DFT results

| Formula | Method | L* (CIELAB colour) | CIELAB red-green coordinate a* | b* | Chroma C* |
|---|---|---|---|---|---|
| L12 PtNi$_{3}$ | r2SCAN meta-GGA | 87 | -1 | 1 | 1 |